DFT results

According to rev-vdW-DF2, a neutral vacant Sn site in Ag4Sn3Se8 in R-3m (cell size N_atoms = 30) has an average DOS within approximately ±0.4 eV of the Fermi level of 0.374 states/eV per atom. According to hybrid DFT (HSE06), the (101) surface plane of LaAuO in P4/nmm (10.6 Å thick) has a conduction band minimum below the vacuum level of 3.2 eV. According to DFT (PBEsol), the (11-20) surface of Fe5Ge in P-3m1 (4.0 Å film) has a net magnetization of 2.0 μ_B/atom. According to r2SCAN+rVV10, Co2Te2ClBr in Pmm2 has a calculated energy band gap of 0.0 eV. At the DFT (PBEsol) level, Sn substituting for Ga in GaB4P5 in R3m (1 in 4) shows an average DOS within approximately ±0.4 eV of the Fermi level of 0.166 states/eV per atom. According to hybrid DFT (HSE06), the (100) surface plane of BaRuIrGe2 in I-4m2 (8.5 Å thick) has a calculated energy band gap of 0.2 eV. At the DFT (PBEsol) level, SrAsP2 in Cm shows a reflectance at 589 nm of 42.07 %, a n at 589 nm of 4.172, an absorption index k at 589 nm of 1.435, a n at 193 nm of 1.594 and an absorption index k at 193 nm of 2.451. At the DFT (PBEsol) level, SrRuPb2O6 in P21/c shows a K_0 of 93 GPa.